Calculated properties

Q: What does r2SCAN+rVV10 give for MgTi₄N₅ [Immm, No. 71]?
A: The modulus of rigidity (G) is 205 GPa and the Young's modulus of elasticity is 492 GPa.